Relaxed structures from a DFT study of the ligand transfer O* + Htfac → O-H* + tfac* (tfac = trifluoroacetylacetonate), which hands tfac to a top Sn atom (originally bonded to 5 O) on bare rutile SnO2(110)

They can include metastable forms and reference structures, such as a clean host or a free molecule. Learned potentials proposed many of the starting structures, and made any amorphous part.

A slab (C5F3H5O98Sn48), relaxed in r2SCAN+rVV10 with the first 72 atoms held:
159
Lattice="11.7086 0 0 4.0184 10.9974 0 0 0 30" pbc="T T F"
O 7.163 0.916 6
O 9.784 2.749 6
O 12.405 4.582 6
O 3.318 6.415 6
O 5.939 8.248 6
O 8.56 10.081 6
Sn 5.852 0 7.164
Sn 8.473 1.833 7.164
Sn 11.095 3.666 7.164
Sn 13.716 5.498 7.164
Sn 4.628 7.331 7.164
Sn 7.25 9.164 7.164
O 9.682 0.104 7.285
O 4.644 1.728 7.286
O 12.303 1.937 7.285
O 7.265 3.561 7.286
O 3.216 3.77 7.285
O 9.886 5.394 7.286
O 5.837 5.603 7.285
O 12.507 7.226 7.286
O 8.458 7.436 7.285
O 3.42 9.059 7.286
O 11.079 9.269 7.285
O 6.041 10.892 7.286
Sn 11.706 0 7.57
Sn 2.619 1.833 7.57
Sn 5.24 3.666 7.57
Sn 7.861 5.498 7.57
Sn 10.482 7.331 7.57
Sn 13.104 9.164 7.57
O 7.163 0.916 8.616
O 9.784 2.749 8.616
O 12.405 4.582 8.616
O 3.318 6.415 8.616
O 5.939 8.248 8.616
O 8.56 10.08 8.616
O 11.706 0 9.556
O 2.619 1.833 9.556
O 5.24 3.666 9.556
O 7.861 5.499 9.556
O 10.482 7.332 9.556
O 13.103 9.165 9.556
Sn 7.163 0.916 10.634
Sn 9.784 2.749 10.634
Sn 12.405 4.582 10.634
Sn 3.317 6.415 10.634
Sn 5.939 8.248 10.634
Sn 8.56 10.081 10.634
O 9.226 0.756 10.745
O 5.099 1.077 10.744
O 11.847 2.589 10.745
O 7.72 2.91 10.744
O 2.76 4.421 10.745
O 10.341 4.743 10.744
O 5.381 6.254 10.745
O 12.962 6.576 10.744
O 8.002 8.087 10.745
O 3.875 8.409 10.744
O 10.623 9.92 10.745
O 6.496 10.242 10.744
Sn 1.308 0.916 10.898
Sn 3.929 2.749 10.898
Sn 6.551 4.582 10.898
Sn 9.172 6.415 10.898
Sn 11.793 8.248 10.898
Sn 14.414 10.081 10.898
O 11.706 0 12.166
O 2.619 1.833 12.166
O 5.24 3.666 12.166
O 7.861 5.498 12.166
O 10.482 7.331 12.166
O 13.104 9.164 12.166
O 7.161 0.919 12.716
O 9.792 2.762 12.721
O 12.406 4.591 12.733
O 3.299 6.413 12.726
O 5.932 8.25 12.715
O 8.559 10.084 12.716
Sn 5.851 0.004 13.984
Sn 8.476 1.837 13.975
Sn 11.102 3.674 14.013
Sn 13.707 5.496 14.033
Sn 4.621 7.328 13.982
Sn 7.246 9.167 13.977
O 9.642 0.163 14.128
O 4.682 1.672 14.142
O 12.264 1.991 14.139
O 7.304 3.505 14.139
O 3.178 3.824 14.149
O 5.798 5.659 14.13
O 8.414 7.495 14.128
O 11.038 9.33 14.131
O 6.078 10.837 14.141
Sn 11.705 0.004 14.247
Sn 5.24 3.668 14.247
O 9.922 5.345 14.156
Sn 7.858 5.5 14.245
O 12.538 7.178 14.166
Sn 10.476 7.338 14.245
O 3.457 9.008 14.15
Sn 13.102 9.17 14.24
Sn 2.616 1.835 14.251
O 7.166 0.912 15.328
O 9.776 2.73 15.323
O 3.338 6.422 15.335
O 5.946 8.251 15.318
O 8.562 10.079 15.326
O 12.404 4.563 15.373
O 11.698 0.014 16.268
O 2.622 1.811 16.269
O 5.255 3.653 16.264
O 7.84 5.513 16.261
O 10.432 7.39 16.265
O 13.08 9.218 16.258
Sn 7.158 0.918 17.309
Sn 9.775 2.748 17.303
Sn 3.325 6.429 17.333
Sn 5.952 8.25 17.296
Sn 8.557 10.091 17.306
Sn 12.391 4.588 17.407
O 12.998 6.554 17.44
O 2.731 4.482 17.54
O 10.342 4.688 17.499
O 9.176 0.808 17.628
O 5.137 1.026 17.601
O 11.782 2.63 17.605
O 7.751 2.856 17.608
O 5.356 6.324 17.576
O 7.978 8.154 17.63
O 3.929 8.374 17.585
O 10.582 9.972 17.644
O 6.534 10.19 17.601
Sn 1.296 0.924 17.726
Sn 3.918 2.76 17.694
Sn 6.539 4.589 17.714
Sn 9.163 6.404 17.691
Sn 11.796 8.239 17.669
Sn 14.413 10.086 17.687
O 2.612 1.85 18.883
O 5.216 3.682 18.88
O 7.843 5.522 18.878
O 10.557 7.225 18.874
O 13.129 9.112 18.869
O 4.018 10.962 18.893
O 12.57 4.801 19.626
H 2.455 5.381 19.614
O 3.034 6.189 19.737
H 3.733 8.632 20.236
F 10.042 4.453 20.388
C 12.1 5.635 20.462
C 14.086 7.033 20.554
C 12.801 6.745 20.949
C 3.188 8.155 21.052
C 10.792 5.234 21.159
H 14.275 8.898 21.541
F 10.077 6.272 21.573
H 12.31 7.409 21.644
H 3.927 7.761 21.758
F 11.144 4.515 22.25

A slab (C5F3H5O98Sn48), relaxed in r2SCAN+rVV10 with the first 72 atoms held:
159
Lattice="11.7086 0 0 4.0184 10.9974 0 0 0 30" pbc="T T F"
O 7.163 0.916 6
O 9.784 2.749 6
O 12.405 4.582 6
O 3.318 6.415 6
O 5.939 8.248 6
O 8.56 10.081 6
Sn 5.852 0 7.164
Sn 8.473 1.833 7.164
Sn 11.095 3.666 7.164
Sn 13.716 5.498 7.164
Sn 4.628 7.331 7.164
Sn 7.25 9.164 7.164
O 9.682 0.104 7.285
O 4.644 1.728 7.286
O 12.303 1.937 7.285
O 7.265 3.561 7.286
O 3.216 3.77 7.285
O 9.886 5.394 7.286
O 5.837 5.603 7.285
O 12.507 7.226 7.286
O 8.458 7.436 7.285
O 3.42 9.059 7.286
O 11.079 9.269 7.285
O 6.041 10.892 7.286
Sn 11.706 0 7.57
Sn 2.619 1.833 7.57
Sn 5.24 3.666 7.57
Sn 7.861 5.498 7.57
Sn 10.482 7.331 7.57
Sn 13.104 9.164 7.57
O 7.163 0.916 8.616
O 9.784 2.749 8.616
O 12.405 4.582 8.616
O 3.318 6.415 8.616
O 5.939 8.248 8.616
O 8.56 10.08 8.616
O 11.706 0 9.556
O 2.619 1.833 9.556
O 5.24 3.666 9.556
O 7.861 5.499 9.556
O 10.482 7.332 9.556
O 13.103 9.165 9.556
Sn 7.163 0.916 10.634
Sn 9.784 2.749 10.634
Sn 12.405 4.582 10.634
Sn 3.317 6.415 10.634
Sn 5.939 8.248 10.634
Sn 8.56 10.081 10.634
O 9.226 0.756 10.745
O 5.099 1.077 10.744
O 11.847 2.589 10.745
O 7.72 2.91 10.744
O 2.76 4.421 10.745
O 10.341 4.743 10.744
O 5.381 6.254 10.745
O 12.962 6.576 10.744
O 8.002 8.087 10.745
O 3.875 8.409 10.744
O 10.623 9.92 10.745
O 6.496 10.242 10.744
Sn 1.308 0.916 10.898
Sn 3.929 2.749 10.898
Sn 6.551 4.582 10.898
Sn 9.172 6.415 10.898
Sn 11.793 8.248 10.898
Sn 14.414 10.081 10.898
O 11.706 0 12.166
O 2.619 1.833 12.166
O 5.24 3.666 12.166
O 7.861 5.498 12.166
O 10.482 7.331 12.166
O 13.104 9.164 12.166
O 7.164 0.914 12.717
O 9.799 2.753 12.721
O 12.414 4.58 12.734
O 3.309 6.399 12.726
O 5.938 8.241 12.715
O 8.563 10.079 12.716
Sn 8.478 1.834 13.975
Sn 11.105 3.67 14.014
Sn 13.71 5.492 14.034
Sn 4.622 7.326 13.981
Sn 7.251 9.161 13.977
Sn 9.874 10.995 13.984
O 9.643 0.161 14.139
O 4.687 1.668 14.131
O 7.306 3.504 14.128
O 9.923 5.339 14.139
O 12.545 7.173 14.149
O 8.419 7.491 14.141
O 3.459 9.004 14.131
O 11.04 9.325 14.142
O 6.081 10.831 14.128
Sn 2.623 1.824 14.244
O 12.27 1.988 14.157
Sn 5.245 3.662 14.239
O 3.18 3.817 14.166
Sn 7.865 5.496 14.246
O 5.801 5.656 14.151
Sn 13.106 9.163 14.247
Sn 4.017 10.994 14.244
Sn 10.484 7.328 14.251
O 7.16 0.922 15.328
O 9.763 2.749 15.323
O 3.331 6.432 15.335
O 5.944 8.254 15.317
O 8.559 10.084 15.326
O 12.387 4.588 15.375
O 2.657 1.764 16.265
O 5.284 3.624 16.257
O 7.873 5.486 16.268
O 10.464 7.341 16.269
O 13.097 9.181 16.264
O 4.023 10.971 16.26
Sn 7.163 0.911 17.309
Sn 9.78 2.741 17.304
Sn 3.334 6.417 17.332
Sn 5.945 8.259 17.295
Sn 8.569 10.075 17.306
O 2.754 4.462 17.439
Sn 12.407 4.566 17.41
O 11.797 2.607 17.498
O 13.011 6.527 17.546
O 9.186 0.803 17.607
O 5.134 1.02 17.644
O 7.753 2.845 17.63
O 10.358 4.667 17.609
O 5.367 6.316 17.582
O 7.967 8.14 17.6
O 3.932 8.361 17.578
O 10.589 9.973 17.602
O 6.551 10.195 17.631
Sn 1.296 0.911 17.69
Sn 3.923 2.755 17.666
Sn 6.555 4.58 17.686
Sn 9.175 6.401 17.726
Sn 11.799 8.233 17.695
Sn 14.417 10.067 17.713
O 2.545 1.94 18.872
O 5.2 3.707 18.868
O 7.824 5.519 18.892
O 10.495 7.319 18.884
O 13.111 9.137 18.88
O 4.033 10.972 18.877
O 12.675 4.65 19.627
H 13.769 5.954 19.62
O 3.018 6.218 19.741
H 5.546 6.059 20.239
F 11.488 2.387 20.391
C 1.593 3.919 20.457
C 3.588 5.306 20.55
C 2.878 4.195 20.941
C 4.922 5.675 21.047
C 12.481 2.826 21.157
H 5.418 4.822 21.499
F 1.506 1.799 21.568
H 3.337 3.502 21.628
H 4.808 6.475 21.787
F 11.931 3.401 22.251

A slab (C5F3H5O98Sn48), relaxed in r2SCAN+rVV10 with the first 72 atoms held:
159
Lattice="11.7086 0 0 4.0184 10.9974 0 0 0 30" pbc="T T F"
O 7.163 0.916 6
O 9.784 2.749 6
O 12.405 4.582 6
O 3.318 6.415 6
O 5.939 8.248 6
O 8.56 10.081 6
Sn 5.852 0 7.164
Sn 8.473 1.833 7.164
Sn 11.095 3.666 7.164
Sn 13.716 5.498 7.164
Sn 4.628 7.331 7.164
Sn 7.25 9.164 7.164
O 9.682 0.104 7.285
O 4.644 1.728 7.286
O 12.303 1.937 7.285
O 7.265 3.561 7.286
O 3.216 3.77 7.285
O 9.886 5.394 7.286
O 5.837 5.603 7.285
O 12.507 7.226 7.286
O 8.458 7.436 7.285
O 3.42 9.059 7.286
O 11.079 9.269 7.285
O 6.041 10.892 7.286
Sn 11.706 0 7.57
Sn 2.619 1.833 7.57
Sn 5.24 3.666 7.57
Sn 7.861 5.498 7.57
Sn 10.482 7.331 7.57
Sn 13.104 9.164 7.57
O 7.163 0.916 8.616
O 9.784 2.749 8.616
O 12.405 4.582 8.616
O 3.318 6.415 8.616
O 5.939 8.248 8.616
O 8.56 10.08 8.616
O 11.706 0 9.556
O 2.619 1.833 9.556
O 5.24 3.666 9.556
O 7.861 5.499 9.556
O 10.482 7.332 9.556
O 13.103 9.165 9.556
Sn 7.163 0.916 10.634
Sn 9.784 2.749 10.634
Sn 12.405 4.582 10.634
Sn 3.317 6.415 10.634
Sn 5.939 8.248 10.634
Sn 8.56 10.081 10.634
O 9.226 0.756 10.745
O 5.099 1.077 10.744
O 11.847 2.589 10.745
O 7.72 2.91 10.744
O 2.76 4.421 10.745
O 10.341 4.743 10.744
O 5.381 6.254 10.745
O 12.962 6.576 10.744
O 8.002 8.087 10.745
O 3.875 8.409 10.744
O 10.623 9.92 10.745
O 6.496 10.242 10.744
Sn 1.308 0.916 10.898
Sn 3.929 2.749 10.898
Sn 6.551 4.582 10.898
Sn 9.172 6.415 10.898
Sn 11.793 8.248 10.898
Sn 14.414 10.081 10.898
O 11.706 0 12.166
O 2.619 1.833 12.166
O 5.24 3.666 12.166
O 7.861 5.498 12.166
O 10.482 7.331 12.166
O 13.104 9.164 12.166
O 7.161 0.919 12.716
O 9.792 2.762 12.721
O 12.406 4.591 12.734
O 3.299 6.413 12.726
O 5.931 8.25 12.715
O 8.559 10.085 12.717
Sn 5.851 0.004 13.984
Sn 8.476 1.837 13.975
Sn 11.102 3.674 14.013
Sn 13.707 5.496 14.033
Sn 4.621 7.328 13.982
Sn 7.246 9.167 13.977
O 9.642 0.163 14.128
O 4.682 1.672 14.142
O 12.264 1.992 14.139
O 7.304 3.505 14.139
O 3.178 3.824 14.149
O 5.797 5.659 14.13
O 8.414 7.495 14.128
O 11.037 9.33 14.131
O 6.078 10.837 14.141
Sn 11.705 0.004 14.246
Sn 5.239 3.668 14.247
O 9.922 5.345 14.157
Sn 7.858 5.5 14.244
O 12.538 7.178 14.166
Sn 10.476 7.338 14.245
O 3.457 9.008 14.151
Sn 13.102 9.17 14.24
Sn 2.616 1.835 14.251
O 7.166 0.912 15.328
O 9.777 2.73 15.323
O 3.338 6.422 15.335
O 5.946 8.251 15.318
O 8.562 10.079 15.326
O 12.403 4.563 15.373
O 11.698 0.015 16.268
O 2.622 1.811 16.269
O 5.254 3.654 16.264
O 7.84 5.514 16.26
O 10.432 7.39 16.265
O 13.08 9.219 16.258
Sn 7.158 0.918 17.309
Sn 9.775 2.748 17.303
Sn 3.325 6.43 17.333
Sn 5.952 8.25 17.296
Sn 8.557 10.091 17.306
Sn 12.391 4.589 17.407
O 12.998 6.555 17.44
O 2.731 4.483 17.541
O 10.342 4.688 17.499
O 9.176 0.809 17.629
O 5.137 1.026 17.602
O 11.782 2.63 17.605
O 7.751 2.856 17.607
O 5.356 6.324 17.576
O 7.978 8.155 17.63
O 3.929 8.375 17.584
O 10.582 9.973 17.644
O 6.533 10.19 17.602
Sn 1.296 0.925 17.726
Sn 3.917 2.761 17.694
Sn 6.539 4.589 17.714
Sn 9.163 6.405 17.691
Sn 11.796 8.239 17.668
Sn 14.413 10.087 17.687
O 2.611 1.851 18.883
O 5.216 3.683 18.88
O 7.843 5.523 18.878
O 10.557 7.224 18.873
O 13.129 9.112 18.869
O 4.018 10.962 18.893
O 12.568 4.804 19.625
H 2.457 5.382 19.612
O 3.035 6.189 19.735
H 3.73 8.638 20.232
F 10.042 4.457 20.393
C 12.1 5.64 20.459
C 14.089 7.035 20.551
C 12.802 6.75 20.945
C 3.193 8.154 21.05
C 10.792 5.241 21.16
F 10.077 6.28 21.571
H 12.311 7.416 21.638
H 14.283 8.893 21.55
H 3.94 7.756 21.746
F 11.147 4.527 22.252
